{"compound": "isolated system of one neutral lithium atom and one neutral platinum atom", "system": "lowest state identified, negative values mean the platinum end is negative", "method": "scalar-relativistic r2SCAN", "electric dipole moment μ(r = 0.125 Å) [D]": -0.47, "electric dipole moment μ(r = 0.15 Å) [D]": -0.48, "electric dipole moment μ(r = 0.2 Å) [D]": -0.57, "electric dipole moment μ(r = 0.25 Å) [D]": -0.70, "electric dipole moment μ(r = 0.3 Å) [D]": -0.85, "electric dipole moment μ(r = 0.35 Å) [D]": -0.93}
{"compound": "gaseous SiH2(NsBu2)", "system": "name: (di-sec-butylamido)dihydridosilicon", "method": "ωB97M-V without VV10//ωB97X-D3(BJ)", "molecular dipole moment [D]": 1.85}
{"compound": "gaseous In(CF3)3", "system": "name: tris(trifluoromethyl)indium", "method": "ωB97M-V without VV10//ωB97X-D3(BJ)", "molecular dipole moment [D]": 0.09}
{"compound": "an isolated pair of neutral Si and Sb atoms", "system": "lowest electronic state found, positive if the Sb end is positive", "method": "scalar-relativistic r2SCAN", "electric dipole moment μ(r = 0.7 Å) [D]": 1.60, "electric dipole moment μ(r = 0.8 Å) [D]": 2.07, "electric dipole moment μ(r = 0.9 Å) [D]": 1.55, "electric dipole moment μ(r = 1 Å) [D]": 1.08, "electric dipole moment μ(r = 1.1 Å) [D]": 0.74, "electric dipole moment μ(r = 1.2 Å) [D]": 0.50}
{"compound": "gaseous IrHCp(OH)(CO)", "method": "ωB97X-D3(BJ)", "molecular dipole moment [D]": 3.99}
{"compound": "gaseous GaCl2(SH)", "method": "PBE0-D3(BJ)", "dipole moment μ [D]": 1.45, "HOMO energy, E_HOMO [eV]": -8.39, "calculated E_gap (HOMO-LUMO) [eV]": 6.61, "E_ZPVE [kJ mol⁻¹]": 32.0, "S⦵(298 K) [J/(mol K)]": 348, "harmonic wavenumber of the strongest infrared band [cm⁻¹]": 453}
{"compound": "gaseous CClBr3", "system": "name: tribromochloromethane", "method": "ωB97M-V without VV10//ωB97X-D3(BJ)", "molecular dipole moment [D]": 0.12, "mean static electronic polarizability volume α′ [Å^3]": 13.6}
{"compound": "isolated system of one neutral phosphorus atom and one neutral platinum atom", "system": "lowest state identified, negative values mean the platinum end is negative", "method": "scalar-relativistic r2SCAN", "electric dipole moment μ(r = 0.6 Å) [D]": 1.23, "electric dipole moment μ(r = 0.7 Å) [D]": 2.48, "electric dipole moment μ(r = 0.8 Å) [D]": 2.91, "electric dipole moment μ(r = 0.9 Å) [D]": -0.42, "electric dipole moment μ(r = 1 Å) [D]": -0.16, "electric dipole moment μ(r = 1.1 Å) [D]": 0.08}
{"compound": "gaseous Ta(nPr)F4", "method": "PBE0-D3(BJ)", "dipole moment μ [D]": 2.16, "HOMO energy, E_HOMO [eV]": -8.75, "calculated E_gap (HOMO-LUMO) [eV]": 6.58, "E_ZPVE [kJ mol⁻¹]": 267.5, "S⦵(298 K) [J/(mol K)]": 442, "harmonic wavenumber of the strongest infrared band [cm⁻¹]": 649}
{"compound": "gaseous WOCl3", "method": "PBE0-D3(BJ)", "permanent dipole moment [D]": 1.32, "HOMO eigenvalue [eV]": -6.50, "calculated ΔE_HOMO-LUMO [eV]": 2.83, "zero-point energy, E_ZPE [kJ mol⁻¹]": 17.6, "standard absolute entropy, 298 K [J/(mol K)]": 380}
{"compound": "gaseous Ru(hfac)2(CO)2", "system": "hfac: hexafluoroacetylacetonato", "method": "PBE0-D3(BJ)", "dipole moment μ [D]": 0.66, "HOMO energy, E_HOMO [eV]": -7.79, "calculated E_gap (HOMO-LUMO) [eV]": 4.72, "E_ZPVE [kJ mol⁻¹]": 405.6, "S⦵(298 K) [J/(mol K)]": 782, "harmonic wavenumber of the strongest infrared band [cm⁻¹]": 1245}
{"compound": "gaseous Co(hfac)3", "system": "hfac: hexafluoroacetylacetonato", "method": "PBE0-D3(BJ)", "dipole moment μ [D]": 0.02, "HOMO energy, E_HOMO [eV]": -8.31, "calculated E_gap (HOMO-LUMO) [eV]": 5.01, "E_ZPVE [kJ mol⁻¹]": 542.5, "S⦵(298 K) [J/(mol K)]": 911, "harmonic wavenumber of the strongest infrared band [cm⁻¹]": 1246}
{"compound": "gaseous SeI2", "system": "name: selenium diiodide", "method": "ωB97M-V without VV10//ωB97X-D3(BJ)", "molecular dipole moment [D]": 0.13}
{"compound": "gaseous Al(CH3CH(CH2)CH3)2(CH3O)", "method": "PBE0-D3(BJ)", "permanent dipole moment [D]": 1.18, "HOMO eigenvalue [eV]": -6.88, "calculated ΔE_HOMO-LUMO [eV]": 6.57, "zero-point energy, E_ZPE [kJ mol⁻¹]": 747.5, "standard absolute entropy, 298 K [J/(mol K)]": 534}
{"compound": "isolated system of one neutral selenium atom and one neutral iodine atom", "system": "lowest state identified, negative values mean the iodine end is negative", "method": "scalar-relativistic r2SCAN", "electric dipole moment μ(r = 2.2 Å) [D]": 0.86, "electric dipole moment μ(r = 2.4 Å) [D]": 0.59}
{"compound": "isolated system of one neutral magnesium atom and one neutral titanium atom", "system": "lowest state identified, negative values mean the titanium end is negative", "method": "scalar-relativistic r2SCAN", "electric dipole moment μ(r = 0.45 Å) [D]": 2.58, "electric dipole moment μ(r = 0.5 Å) [D]": 2.82, "electric dipole moment μ(r = 0.6 Å) [D]": 3.19, "electric dipole moment μ(r = 0.7 Å) [D]": 3.04, "electric dipole moment μ(r = 0.8 Å) [D]": 2.49, "electric dipole moment μ(r = 0.9 Å) [D]": 0.00}